- gaseous CrF5, name: chromium pentafluoride: ωB97M-V//ωB97X-D3(BJ) change in the anion's energy on relaxing from the neutral's geometry -0.47 eV